{"formula": "neutral In–P bond hydrolysis in In(OH)2(H2O)–PH2 (InP cluster model) in water", "case": "4 extra explicit H2O, pure water, hydrolysis reaction", "xc": "LC-ωPBE-D3(BJ)/SMD//B3LYP-D4", "remark": "this method missed its lab check; in ωB97M-V/SMD it lies below a neighboring minimum, so is no barrier from that side; includes the metal's uptake of water; the metal may hold too few waters", "ΔG(isolated reactants → transition state 2) for cleavage of the In–P bond at 25 °C [kJ/mol]": 23.8}
{"formula": "outward diffusion of Si at the Pd(111) surface", "case": "1.7 Si atoms/nm², from its most stable site 2.15 to 4.3 Å deep to that on the surface", "xc": "RPBE on rescaled rev-vdW-DF2 geometries", "remark": "not checked against measurements; metastable, as a structure with a displaced host atom lies lower; the saddle leads to a state with a displaced host atom; not the effective barrier, as the route passes a lower minimum that would trap the atom", "ETS − EIS without zero-point energy [eV]": 0.30}
{"formula": "wurtzite gallium mononitride", "case": "Ca_Ga-Mg_Ga complex, most stable geometry for each charge state", "xc": "HSE06 hybrid DFT", "remark": "the pair may not be bound; not checked against measurements", "algebraically smallest eigenvalue of Pij, the elastic dipole tensor, in the -2 charge state with EF at the valence-band edge (positive if the crystal expands) [eV]": 16.8, "middle eigenvalue of the elastic dipole tensor, charge state -2, EF at the valence band maximum (positive for lattice expansion) [eV]": 18.8, "highest principal component of the elastic dipole tensor, P_max (charge state -2, Fermi level at the valence band maximum, positive for expansion of the host) [eV]": 19.0}
{"formula": "a-GaZnO (Ga:Zn = 1:2)", "case": "O vacancy (charge +1; the missing O was bonded to 1 Ga and 2 Zn; nearest metals Ga at 1.6 Å, Zn at 1.9 Å, Zn at 2.1 Å, Ga at 2.9 Å and Zn at 3.4 Å)", "xc": "LAK on r2SCAN geometries", "remark": "not checked against measurements; a learned potential made the glass; this form is never the stable one in HSE06", "second-moment width √M2 of the full In, Ga and H ESR hyperfine envelope [mT]": 103.6, "second-moment width √M2 of the full In, Ga and H ESR hyperfine envelope omitting the nucleus with the largest share of M2 [mT]": 3.0, "unpaired-spin participation ratio relative to the cell size (about 160 atoms)": 0.039}
{"formula": "Al on Si's site near the interface of pseudomorphic Si0.75Ge0.25 on Si(001)", "case": "2.0 Å into the Si from interface 1, at a site bonded to 4 Si, Fermi level at the VBM of Si0.75Ge0.25, against fcc Al and Si", "xc": "HSE06 hybrid DFT", "remark": "one site in one model; a hybrid's energy for a metal is a doubtful reference; not checked against measurements", "formation energy (q = -1) [eV]": 1.07}
{"formula": "elementary step *Si2Cl6 → *SiCl2SiCl3 + *Cl on Si-terminated C54-TiSi2(111) in the presence of 1.7 preadsorbed C6H6 per nm²", "case": "surface cell area 1.82 nm²", "xc": "rev-vdW-DF2", "Si–Cl distance in the transition state, breaking bond [Å]": 2.18, "magnitude of the TS imaginary frequency with the slab atoms held fixed [cm^-1]": 65, "net Bader charge of the adsorbate at the transition state [e]": -0.39, "ZPE correction to the forward barrier [eV]": -0.02}
{"formula": "reaction AlCpCl* → AlCl* + (Cp)* on Al/Ir-terminated IrAl(110)", "xc": "harmonic transition-state theory on rev-vdW-DF2", "remark": "this method missed its lab check on barriers; an adsorbate's ring lies on the surface, and has nearly left its metal", "log10 k_fwd (s⁻¹) at 200 °C": 8.7, "log10 k_fwd (s⁻¹) at 300 °C": 9.6, "log10 k_fwd (s⁻¹) at 400 °C": 10.2}
{"formula": "reaction 5 TiCpCl3(g) + 31/2 Si2H6(g) → Ti5Si3(s) + 5 cyclo[CH(SiH3)CHCHCHCH](g) + 15/2 SiCl2(g) + 8 H2(g) + 31/2 SiH4(g)", "xc": "ωB97M(2) with measured sublimation enthalpies and rev-vdW-DF2's formation energy of the solid", "remark": "the same calculation in ωB97M-V missed its lab check", "ΔH(298 K) of reaction [eV]": 12.10}
{"formula": "amorphous In-Ga-Zn oxide (In:Ga:Zn = 3:2:1)", "case": "O atom (neighbours Ga at 1.85 Å (which has 5 O), In at 2.11 Å (6 O), In at 2.20 Å (6 O)), defect-free, quenched sample 7, 1 eV broadening, energy scale calibrated to ZnO's measured peak", "xc": "r2SCAN with a full core hole", "remark": "not checked against measurements; a learned potential made the glass", "X-ray absorption cross-section σ at O K-edge peak 1 of 2 [Mb]": 0.83, "cross section at the 2nd of 2 maxima in the O K-edge NEXAFS [Mb]": 0.79}
{"formula": "Rh(cod)* → Rh(cyclo[CH2CH2CHCHCH2CHCHCH])* + H* on Rh(100)", "case": "cod: 1,5-cyclooctadiene", "xc": "r2SCAN+rVV10//rev-vdW-DF2", "remark": "this method puts whole depositions too far uphill", "reaction energy E_rxn, non-interacting separate adsorbates [eV]": -0.15}
{"formula": "bare anatase TiO2(101)", "case": "band of the Mo-O stretch of O bonded to Mo (one mode per cell) at the reacting site before the step MoO2Cl* → MoO2* + Cl* (earlier: MoO2Cl2 dissociates at its bond to Cl), 1.2 nm² cell", "xc": "rev-vdW-DF2", "remark": "not checked against measurements", "IR intensity per cell with the field normal to the surface [km/mol]": 47}
{"formula": "reaction Ru(PhEt)(chd)* → Ru(chd)* + PhEt* on Ru(10-15) precovered with 5.9 CO per nm²", "case": "1.69 nm² cell, PhEt: ethylbenzene, chd: 1,3-cyclohexadiene", "xc": "optB88-vdW//rev-vdW-DF2", "remark": "the same calculation in rev-vdW-DF2 missed its lab check on clean surfaces' barriers; a bond is so stretched that an adsorbate may be little more than its pieces; an adsorbate's ring lies on the surface, and has nearly left its metal", "intrinsic activation energy of the surface step, from the adsorbed reactant [eV]": 0.03}
{"formula": "a-GaZnO (Ga:Zn = 5:1)", "case": "O atom (bonded to 2 Ga and 1 Zn at 1.82 to 1.99 Å), non-defective cell, melt-quench realization 5", "xc": "r2SCAN meta-GGA", "remark": "such values missed their lab check; a learned potential made the glass", "nuclear quadrupole coupling constant C_Q of ¹⁷O [MHz]": 5.57, "asymmetry parameter of the nuclear quadrupole interaction": 0.55}
{"formula": "amorphous In-Ga-Zn-O (In:Ga:Zn = 1:1:4)", "case": "O atom (bonded to 2 In and 2 Zn at 1.97 to 2.27 Å), non-defective cell, melt-quench realization 6", "xc": "HSE06 on r2SCAN geometries", "remark": "such values missed their lab check; a learned potential made the glass", "nuclear quadrupole coupling constant C_Q of ¹⁷O [MHz]": -2.41}
{"formula": "alpha-aluminum(III) oxide", "sg": "No. 167", "case": "Ru_i defect, charge -1, spin 1/2, about C1 symmetry, nucleus: Al with 4 O at 1.78 to 2.00 Å and 1 Ru at 2.28 Å, 2.28 Å from the atom with the most spin", "xc": "DD-PBE0 on HSE06 geometries", "remark": "this charge is never the stable one", "quadrupole coupling constant CQ(²⁷Al) [MHz]": -10.4, "Voronoi atomic spin population ρ [electrons]": -0.011}
{"formula": "defective α-AlF3(01-12) surface with one AlF3 added as an ad-unit", "case": "reaction Al* + 3 F* + 2 THF(g) → AlF3(THF)2(g) at the added Al atom (originally bonded to 5 F), 1.92 nm² surface cell", "xc": "rev-vdW-DF2//r2SCAN+rVV10", "remark": "not checked against measurements", "overall energy of reaction per atom etched [eV]": 0.59}
{"formula": "reaction Ru(EtCp)2* → Ru(cyclo[C(CHCH3)CHCHCHCH])(EtCp)* + H* on Al-terminated RuAl(100) precovered with 1.2 (EtCp) per nm²", "case": "surface cell area 1.61 nm²", "xc": "rev-vdW-DF2", "remark": "this method missed its lab check on clean surfaces' barriers; the layer rearranges into a higher form than its reference, and a lower one may exist; the search may have missed a lower arrangement of the layer", "intrinsic activation energy of the surface step, from the adsorbed reactant [eV]": 1.51, "ETS − E(gas-phase reactant) [eV]": 0.65, "transition-state destabilisation relative to the clean surface, both energies referenced to the gas (positive = less stable) [eV]": 0.21}
{"formula": "second transition state in the aqueous cleavage of the Si-O bond of SiH3-OH by acid hydrolysis with H3O⁺", "case": "3 further explicit waters, etchant at 1 mol/L, associative path; at this point: Si-O breaks and H transfer", "xc": "B3LYP-D4/C-PCM", "distance between the central Si and the leaving O [Å]": 2.478, "magnitude of the imaginary vibrational frequency [cm^-1]": 469}
{"formula": "Aurivillius-phase strontium bismuth tantalum oxide", "sg": "No. 36", "case": "Na_Sr defect, Δμi = 0 for all elements, relative to the elemental phases", "xc": "rev-vdW-DF2 with HSE06 band edges", "remark": "not checked against measurements", "formation energy (EF = Eg/2) [eV]": 3.71, "stable charge state q at midgap EF [e]": -1}
{"formula": "reconstructed α-cristobalite SiO2(101) with NH2, after replacing 3.7 NH2 per nm² by F", "case": "reaction NH2(surface) + 1/2 F2(g) → F(surface) + 1/2 N2(g) + H2(g), 1.63 nm² surface cell", "xc": "r2SCAN+rVV10", "remark": "not checked against measurements; the surface is metastable, as it has a lower form", "mean ΔE_rxn from zero up to this coverage [eV]": -2.65}
{"formula": "a-InZnO (In:Zn = 1:2)", "case": "Zn atom (bonded to 3 O and 1 H; to 3 O without the defect; 1.70 Å from the defect) at an O vacancy holding one H (charge +1; as H on metal; the missing O was bonded to 1 In and 3 Zn; nearest metals Zn at 1.9 Å, Zn at 2.0 Å, In at 2.3 Å, Zn at 2.6 Å and Zn at 3.4 Å)", "xc": "r2SCAN meta-GGA", "remark": "such values missed their lab check; a learned potential made the glass; the sign means little, as η is near 1", "QCC C_Q for Zn-67 [MHz]": 26.1, "asymmetry parameter of the nuclear quadrupole interaction": 0.95}
{"formula": "gaseous SiBr(OMe)3", "case": "name: bromotrimethoxysilane", "xc": "CCSD(T)//ωB97X-D3(BJ)", "remark": "not checked against measurements", "vertical ionization energy [eV]": 10.65, "IE_ad [eV]": 9.96}
{"formula": "monoclinic zirconium(IV) oxide", "sg": "No. 14", "case": "Pt_Zr defect, overall spin moment 0 μB when the defect charge is -2, 1 μB when it is -3", "xc": "r2SCAN meta-GGA", "remark": "one charge is never the lowest (negative U); one charge would lose its carrier to a band; the host also self-traps holes; from an extrapolated curve; such barriers missed their lab check, and real ones can be far lower", "nonradiative hole capture barrier in the Marcus approximation, charge state -3 before capture [eV]": 1.76}
{"formula": "Mo(110) with no preadsorbed species", "case": "band of the bend of CH bonded to two C and Co (the 6th highest in wavenumber of 6 such; 5 modes per cell) at the reacting site after the step CoCp(CO)2 → Co(C5H5)(CO)* + CO*, cell area 1.1 nm²", "xc": "rev-vdW-DF2", "remark": "not checked against measurements; the product may have lower forms", "IR intensity per cell with the field normal to the surface [km/mol]": 34}
{"formula": "Pt atom occupying an Ru site in amorphous Ru46W28N26", "case": "average over sites", "xc": "r2SCAN meta-GGA", "remark": "not checked against measurements; a learned potential made the glass; the glass settled further at some sites; only 2 sites gave a value", "energy of substitution with Pt and Ru chemical potentials taken from the bulk elements [eV]": 0.08}
{"formula": "missing Si atom close to the Si3N4/Si(111) heterointerface", "case": "7.0 Å on the Si side of interface 1, site bonded to 4 Si atoms", "xc": "HSE06 hybrid DFT", "remark": "one site in one model; this method missed its lab check", "effective U for charge state +1 [eV]": 0.03, "effective U for charge state 0 [eV]": 0.89}
{"formula": "first transition state in the aqueous cleavage of the Si-N bond of Si(NHSiH3)2(NH2)-NH2 (a cluster model of silicon nitride) by HO2⁻ (keeping its O-O bond)", "case": "3 further explicit waters, etchant at 1 mol/L, associative path; at this point: Si-O forms", "xc": "ωB97M-V/SMD//B3LYP-D4", "Si-N Wiberg bond order (bond to the leaving group)": 0.74, "IAO atomic charge at the Si centre [e]": 1.71, "IAO partial charge of the leaving nitrogen atom [e]": -0.99, "Si-O Wiberg bond order (forming bond)": 0.16}
{"formula": "monoclinic hafnium(IV) oxide", "case": "Ti_Hf-N_i complex, charge 0, spin 1/2, about C1 symmetry, nucleus: Hf with 6 O at 2.03 to 2.25 Å and 1 N at 2.24 Å, 2.24 Å from the atom with the most spin", "xc": "r2SCAN on HSE06 geometries", "remark": "hardly checked against measurements for such a metal; this charge is never the stable one; the isotropic part lacks core polarization", "¹⁷⁷Hf isotropic hyperfine parameter a_iso [MHz]": 15.0, "¹⁷⁷Hf dipolar HFC A_dip (A∥ = A_iso + 2A_dip) [MHz]": 2.10}
{"formula": "(111) face of silicon capped with hydrogen atoms", "case": "reaction Ga(CH3)3(g) + H* → Ga(CH3)2* + CH4(g) (exchange with a surface group; the two bonds swap partners) at a surface Si atom, 1.15 nm² surface cell", "xc": "ωB97M-V//r2SCAN+rVV10", "remark": "not checked against measurements", "activation energy with respect to the adsorbed reactant [eV]": 1.44, "transition-state energy relative to the separated reactants [eV]": 1.04, "Eb,rev referenced to the adsorbed products [eV]": 2.09, "maximum uphill energy along the full pathway through desorption, from any state to any later one [eV]": 1.44}
{"formula": "amorphous In-Ga-Zn oxide (In:Ga:Zn = 4:2:3)", "case": "In atom (with a share of the trapped electrons; neighbours O at 2.18, 2.19, 2.20 and 2.30 Å; nearest metal In at 3.03 Å; 1.41 Å from the defect) at an O vacancy with one H 3.4 Å away (charge -1; as H on metal; the missing O was bonded to 1 In, 1 Ga and 2 Zn; the metals nearest to the vacant site are In at 1.4 Å, In at 2.1 Å, In at 2.1 Å, Zn at 3.0 Å and Ga at 3.4 Å)", "xc": "r2SCAN ΔSCF", "remark": "not checked against measurements; a learned potential made the glass; metals trap two of the electrons, and in HSE06 such forms are almost never as stable as charge +1; without the cell's charged background, about 0.2 eV higher per unit of positive charge", "indium 3d core-level binding energy minus its mean value in the film without defects [eV]": -0.42}
{"formula": "gas-phase dissociative ionization e⁻ + Hf(EtCp)(NMe2)2 → Hf(EtCp)(NMe2) + NMe2⁺ (rearranged) + 2 e⁻", "xc": "ωB97M-V//ωB97X-D3(BJ)", "remark": "not checked against measurements; spin-contaminated", "0 K thermochemical threshold energy [eV]": 9.67}
{"formula": "a-GaZnO (Ga:Zn = 1:1)", "case": "O atom (bonded to 2 Ga and 2 Zn; 2.14 Å from the defect) at interstitial H (charge +1; as a hydroxyl; nearest metals Zn at 2.4 Å, Zn at 2.4 Å, Zn at 2.4 Å, Zn at 2.7 Å and Ga at 2.7 Å)", "xc": "LAK on r2SCAN geometries", "remark": "such values missed their lab check; a learned potential made the glass", "nuclear quadrupole coupling constant C_Q of ¹⁷O [MHz]": -3.36}